Simulation summary

Within r2SCAN+rVV10, Zr2TiS3Cl3 (P21/m, no. 11) (remark: the magnetic order is undecided) is found to have a maximum local magnetic moment of 1.05 μB, a volume magnetization μ0M of 0.00 T and an energy gain of the FM state over the most stable alternative spin configuration of -30 meV per magnetic atom.

Within r2SCAN, MoAl3 (Immm, no. 71) is found to have a maximum local magnetic moment of 0.52 μB, a volume magnetization μ0M of 0.00 T, a magnitude of the spin polarisation of the Fermi-level density of states of 0.00 % and an energy gain of the FM state over the most stable alternative spin configuration of -13 meV per magnetic atom.

Mn4Co3Ni (Im-3m, no. 229) was studied in r2SCAN, where its maximum local magnetic moment equals 3.23 μB, its volume magnetization μ0M equals 2.13 T, its magnitude of the spin polarisation of the Fermi-level density of states equals 84 % and its energy gain of the FM state over the most stable alternative spin configuration equals 83 meV per magnetic atom.

Within r2SCAN, Ti2Nb3Co4CuGe5 (Pnma) is found to have a maximum local magnetic moment of 0.78 μB, a volume magnetization μ0M of 0.00 T and a magnitude of the spin polarisation of the Fermi-level density of states of 0.00 %.

Sc6Fe16Ga7Sb (I4/mmm, no. 139) was studied in r2SCAN, where its maximum local magnetic moment equals 2.76 μB, its volume magnetization μ0M equals 0.00 T, its magnitude of the spin polarisation of the Fermi-level density of states equals 0.00 % and its energy gain of the FM state over the most stable alternative spin configuration equals -16 meV per magnetic atom.

Within r2SCAN, Ba4Pb3Ti4Nb4O24 (P-3m1, no. 164) (remark: the magnetic order is undecided) is found to have a maximum local magnetic moment of 0.09 μB, a volume magnetization μ0M of 0.00 T, a magnitude of the spin polarisation of the Fermi-level density of states of 40 % and an energy gain of the FM state over the most stable alternative spin configuration of 3 meV per magnetic atom.

Within r2SCAN, PdO2 (palladium dioxide) (P42/mnm, no. 136) (remark: the magnetic order is undecided) is found to have a maximum local magnetic moment of 0.05 μB, a volume magnetization μ0M of 0.05 T, a magnitude of the spin polarisation of the Fermi-level density of states of 29 % and an energy gain of the FM state over the most stable alternative spin configuration of 0.0 meV per magnetic atom.

Within r2SCAN+U, RbMnHfF7 (Cmcm, no. 63) (remark: the magnetic order is undecided) is found to have a maximum local magnetic moment of 4.31 μB, a volume magnetization μ0M of 0.00 T and an energy gain of the FM state over the most stable alternative spin configuration of 0.0 meV per magnetic atom.

MgMnNi4SnGe (F-43m, no. 216) was studied in r2SCAN, where its maximum local magnetic moment equals 3.68 μB, its volume magnetization μ0M equals 0.49 T, its magnitude of the spin polarisation of the Fermi-level density of states equals 20 % and its energy gain of the FM state over the most stable alternative spin configuration equals 19 meV per magnetic atom.

Within r2SCAN+U, FeAu2RhO4 (P2/m, no. 10) is found to have a maximum local magnetic moment of 3.98 μB, a volume magnetization μ0M of 0.00 T and an energy gain of the FM state over the most stable alternative spin configuration of -10 meV per magnetic atom.

Mg2TiO3 (P31m) was studied in r2SCAN, where its maximum local magnetic moment equals 0.98 μB, its volume magnetization μ0M equals 0.00 T and its energy gain of the FM state over the most stable alternative spin configuration equals -34 meV per magnetic atom.

Pt2CrSe2 (P2/c) was studied in r2SCAN+rVV10, where its maximum local magnetic moment equals 2.88 μB, its volume magnetization μ0M equals 0.00 T and its magnitude of the spin polarisation of the Fermi-level density of states equals 0.00 %.

Within r2SCAN+U, BiCu7O12 (Im-3, no. 204) is found to have a maximum local magnetic moment of 0.86 μB and a volume magnetization μ0M of 0.00 T.

K2Mn4FeAlO12 (C2/m) was studied in r2SCAN+U (remark: the magnetic order is undecided), where its maximum local magnetic moment equals 3.95 μB, its volume magnetization μ0M equals 0.30 T and its energy gain of the FM state over the most stable alternative spin configuration equals -25 meV per magnetic atom.

Within r2SCAN+U+rVV10, CuTiF6 (copper(II) hexafluorotitanate) (P2/c, no. 13) is found to have a maximum local magnetic moment of 0.81 μB, a volume magnetization μ0M of 0.00 T and an energy gain of the FM state over the most stable alternative spin configuration of -21 meV per magnetic atom.

Within r2SCAN+U, InVO3 (P63mc, no. 186) (remark: the magnetic order is undecided) is found to have a maximum local magnetic moment of 1.51 μB, a volume magnetization μ0M of 0.39 T and an energy gain of the FM state over the most stable alternative spin configuration of -1 meV per magnetic atom.